At the r²SCAN with HSE06 band edges level, a niobium vacancy in Nb₃CuO₈ in P2₁/c (at (0.25, 0.75, 0.42) on a 4e lattice site) (remark: further charges may be stable) shows a ZPL (h⁺ capture at q = -5) of 1.09 eV, a Franck–Condon shift for hole capture at charge -5 of 0.20 eV, a mean energy of the phonons coupled to hole capture by a centre of charge -5 of 46 meV, a lower-bound estimate of the Huang–Rhys parameter S for hole trapping in charge state -5 of 4.3, a classical barrier for nonradiative hole capture in charge state -5 of 0.99 eV and a peak emission energy E_em for hole capture at charge -5 (if radiative) of 0.89 eV. According to r²SCAN with HSE06 band edges, germanium-site tungsten in zinc blende GeSi (remark: further charges may be stable) has a ZPL (h⁺ capture at q = -1) of 0.76 eV, a Franck–Condon shift for hole capture at charge -1 of 0.07 eV, a peak emission energy E_em for hole capture at charge -1 (if radiative) of 0.69 eV and a luminescence band width at 300 K for capture of a hole by the defect with charge -1 of 0.14 eV. At the r²SCAN with HSE06 band edges level, Al on Cu's site in delafossite CuAlO2 in R-3m shows a ZPL (h⁺ capture at q = 0) of 1.82 eV, a Franck–Condon shift for hole capture at charge 0 of 0.33 eV, a mean energy of the phonons coupled to hole capture by a centre of charge 0 of 71 meV, a lower-bound estimate of the Huang–Rhys parameter S for hole trapping in charge state 0 of 4.6, a classical barrier for nonradiative hole capture in charge state 0 of 1.72 eV and a peak emission energy E_em for hole capture at charge 0 (if radiative) of 1.50 eV. According to r²SCAN+rVV10 with HSE06 band edges, selenium-site phosphorus in Sr₂Si₂Se₅ in P2₁/c (at (0.09, 0.08, 0.94) on a 4e lattice site) has a zero-phonon line (ZPL) for electron capture at q = 0 of 1.96 eV, a lattice relaxation energy for electron capture by the 0 charge state of 0.43 eV, a mean phonon energy E_ph for capture of an electron by the 0 charge state of 32 meV, a lower-bound Huang-Rhys factor for capture of an electron by the defect with charge 0 of 13.5, a classical ΔE_b for nonradiative electron capture at charge 0 of 1.36 eV and a vertical emission energy for radiative electron capture by the 0 state of 1.53 eV. At the r²SCAN with HSE06 band edges level, N on Ga's site in GaAlN2 in Pmc21 shows a ZPL (h⁺ capture at q = 0) of 2.22 eV, a Franck–Condon shift for hole capture at charge 0 of 0.83 eV, a mean energy of the phonons coupled to hole capture by a centre of charge 0 of 54 meV, a classical barrier for nonradiative hole capture in charge state 0 of 0.57 eV, a peak emission energy E_em for hole capture at charge 0 (if radiative) of 1.38 eV and a luminescence band width at 300 K for capture of a hole by the defect with charge 0 of 0.57 eV. At the r²SCAN+rVV10 with HSE06 band edges level, silicon-site phosphorus in MgCu₂SiTe₃S in Cm shows a zero-phonon line (ZPL) for electron capture at q = +1 of 0.93 eV, a lattice relaxation energy for electron capture by the +1 charge state of 0.19 eV, a mean phonon energy E_ph for capture of an electron by the +1 charge state of 24 meV, a lower-bound Huang-Rhys factor for capture of an electron by the defect with charge +1 of 7.7, a classical ΔE_b for nonradiative electron capture at charge +1 of 0.73 eV and a vertical emission energy for radiative electron capture by the +1 state of 0.74 eV. At the r²SCAN with HSE06 band edges level, vanadium-site nickel in VAlO₄ in C2/m (remark: further charges may be stable) shows a ZPL (h⁺ capture at q = -2) of 2.21 eV, a Franck–Condon shift for hole capture at charge -2 of 0.57 eV, a mean energy of the phonons coupled to hole capture by a centre of charge -2 of 85 meV, a lower-bound estimate of the Huang–Rhys parameter S for hole trapping in charge state -2 of 6.7, a classical barrier for nonradiative hole capture in charge state -2 of 1.18 eV and a peak emission energy E_em for hole capture at charge -2 (if radiative) of 1.64 eV. At the r²SCAN with HSE06 band edges level, magnesium-site scandium in TiAl₂MgO₆ in R3 (remark: further charges may be stable) shows a ZPL (h⁺ capture at q = 0) of 4.04 eV, a Franck–Condon shift for hole capture at charge 0 of 0.91 eV, a mean energy of the phonons coupled to hole capture by a centre of charge 0 of 82 meV, a lower-bound estimate of the Huang–Rhys parameter S for hole trapping in charge state 0 of 11.1, a classical barrier for nonradiative hole capture in charge state 0 of 2.71 eV and a peak emission energy E_em for hole capture at charge 0 (if radiative) of 3.13 eV. At the r²SCAN with HSE06 band edges level, a molybdenum antisite on the lutetium site in orthorhombic Mo₃Lu₂O₁₂ shows a zero-phonon line (ZPL) for electron capture at q = +2 of 3.06 eV, a lattice relaxation energy for electron capture by the +2 charge state of 0.68 eV, a mean phonon energy E_ph for capture of an electron by the +2 charge state of 98 meV, a lower-bound Huang-Rhys factor for capture of an electron by the defect with charge +2 of 6.9, a classical ΔE_b for nonradiative electron capture at charge +2 of 2.08 eV and a vertical emission energy for radiative electron capture by the +2 state of 2.38 eV. According to r²SCAN with HSE06 band edges, an arsenic vacancy in AgSnO₅As in C2/c (remark: further charges may be stable) has a zero-phonon line (ZPL) for electron capture at q = 0 of 1.28 eV, a lattice relaxation energy for electron capture by the 0 charge state of 0.51 eV, a mean phonon energy E_ph for capture of an electron by the 0 charge state of 47 meV, a classical ΔE_b for nonradiative electron capture at charge 0 of 0.29 eV, a vertical emission energy for radiative electron capture by the 0 state of 0.77 eV and a PL band width W(300 K) for electron capture by the 0 state of 0.43 eV. At the r²SCAN with HSE06 band edges level, the oxygen self-interstitial in MgCa₃O₄ in Cmmm (remark: further charges may be stable) shows a ZPL (h⁺ capture at q = -2) of 3.32 eV, a Franck–Condon shift for hole capture at charge -2 of 1.45 eV, a peak emission energy E_em for hole capture at charge -2 (if radiative) of 1.87 eV and a luminescence band width at 300 K for capture of a hole by the defect with charge -2 of 0.70 eV. According to hybrid DFT (HSE06), Mo on V's site in YVO4 in I41/amd (remark: further charges may be stable) has a ZPL (h⁺ capture at q = 0) of 3.92 eV, a Franck–Condon shift for hole capture at charge 0 of 1.28 eV, a mean energy of the phonons coupled to hole capture by a centre of charge 0 of 85 meV, a lower-bound estimate of the Huang–Rhys parameter S for hole trapping in charge state 0 of 15.1, a classical barrier for nonradiative hole capture in charge state 0 of 1.36 eV and a peak emission energy E_em for hole capture at charge 0 (if radiative) of 2.64 eV.